PBE+D3 gives chalcopyrite CuGaS2 (remark: doubtful: it includes the strain energy of another functional's geometry) a formation energy from the elements of -0.72 eV atom⁻¹.
r2SCAN+rVV10 gives In2SeS in R3m (remark: doubtful: it includes the strain energy of another functional's geometry) a formation energy from the elements of -0.69 eV atom⁻¹.
PET-MAD-S 1.6 (machine-learned potential) predicts that InAl2N2P in P3m1 has a formation energy from the elements of -0.59 eV atom⁻¹.
WC predicts that SiS2 in P3_221 (remark: doubtful: it includes the strain energy of another functional's geometry) has a formation energy from the elements of -0.56 eV atom⁻¹. When SiS2 (Ibam) is measured, the formation enthalpy is -250.6 kJ/mol, or -0.8658 eV/atom (298 K).
GGA-PBEsol gives In2GaAlO6 in P-6m2 a formation energy from the elements of -2.10 eV atom⁻¹.
GGA-PBEsol gives TaWMo3P5 in P3m1 (remark: doubtful: it includes the strain energy of another functional's geometry) a formation energy from the elements of -0.75 eV atom⁻¹.
DFT-LDA predicts that a sheet of SnPtS4 in P2/m (1 layer) (remark: doubtful: it includes the strain energy of another functional's geometry) has a formation energy from the elements of -0.50 eV atom⁻¹.
r²SCAN predicts that ScGaS3 in P3m1 (remark: doubtful: it includes the strain energy of another functional's geometry) has a formation energy from the elements of -1.51 eV atom⁻¹.
SevenNet-l3i5 (machine-learned potential) gives In5AlGa2P3Sb5 in Pm a formation energy from the elements of -0.17 eV atom⁻¹.
GGA-PBE gives ordered GaAs0.2Sb0.8 in Imm2 a formation energy from the elements of -0.19 eV atom⁻¹.
TPSS gives ordered Al0.75In0.25 in Pm-3m a formation energy from the elements of 0.16 eV atom⁻¹.
PBEsol+D3 predicts that Ag2CO3 in P63/mmc has a formation energy from the elements of -0.66 eV atom⁻¹. In the lab, Ag2CO3 (P21/m) shows a formation enthalpy of -120.9 kcal/mol (298 K).
rev-vdW-DF2 predicts that a sheet of BiSb3Se2Te4 in Pm (1 layer) (remark: doubtful: it includes the strain energy of another functional's geometry) has a formation energy from the elements of -0.09 eV atom⁻¹.
GGA-PBE predicts that Zr2NbMn8Al in P3m1 has a formation energy from the elements of -0.22 eV atom⁻¹.
GGA-PBE predicts that CuPt-ordered GaAs0.5Sb0.5 has a formation energy from the elements of -0.23 eV atom⁻¹.
optB86b-vdW predicts that NbWS4 in Cm (remark: doubtful: it includes the strain energy of another functional's geometry) has a formation energy from the elements of -1.11 eV atom⁻¹.
revPBE gives PdAu2Ag in P2/m (remark: doubtful: it includes the strain energy of another functional's geometry) a formation energy from the elements of 0.00 eV atom⁻¹.
rev-vdW-DF2 gives 2H-WSSe in P6_3mc (remark: doubtful: it includes the strain energy of another functional's geometry) a formation energy from the elements of -0.75 eV atom⁻¹.
r²SCAN gives HfZr5C2N4 in Pm a formation energy from the elements of -1.74 eV atom⁻¹.
optB88-vdW gives a 2D sheet of ordered W0.5Mo0.5O3 in Pm (thickness 1 layer) (remark: doubtful: it includes the strain energy of another functional's geometry) a formation energy from the elements of -2.18 eV atom⁻¹.
PET-OMAD-S+D3(BJ) (machine-learned potential) predicts that Ge3N4 in I-43d has a formation energy from the elements of -0.24 eV atom⁻¹. Measurements on Ge3N4 (phase not stated) find a formation enthalpy of -65.3 kJ/mol (298 K).
DFT-LDA predicts that a 2D sheet of Ga4TeSeS2 (remark: doubtful: it includes the strain energy of another functional's geometry) has a formation energy from the elements of -0.51 eV atom⁻¹.
GGA-PBEsol predicts that ZrN in P6_3/mmc (remark: doubtful: it includes the strain energy of another functional's geometry) has a formation energy from the elements of -1.92 eV atom⁻¹. In experiments on ZrN (Fm-3m), the formation enthalpy is -87 kcal/mol (298 K).
DFT-LDA predicts that PbFCl in P6_3/mmc (remark: doubtful: it includes the strain energy of another functional's geometry) has a formation energy from the elements of -2.02 eV atom⁻¹. Experimentally, PbFCl (P4/nmm) has a formation enthalpy of -534.7 kJ/mol (298 K).